{"compound": "RuNi₃Si₄", "space_group": "R3", "system": "neutral nickel-on-silicon antisite (next to 5 Ni, 2 Ru and 6 Si), 32-atom supercell, referenced to the pure elements", "method": "r²SCAN", "ΔE_f [eV]": -0.19}